According to HSE06 on r²SCAN geometries, an O atom (bonded to 1 In, 1 Ga and 1 Zn; 3.32 Å from the defect) at interstitial H (charge +1; as a hydroxyl; nearest metals Ga at 2.2 Å, Zn at 2.3 Å, Zn at 2.4 Å, In at 3.1 Å and Ga at 3.1 Å) in reduced-density amorphous InGaZnO4 (ρ = 4.75 g cm⁻³) (remark: such values missed their lab check; a learned potential made the glass; includes a lasting rearrangement of the glass) has a ¹⁷O quadrupole coupling C_Q (eQV_zz/h) of 5.28 MHz.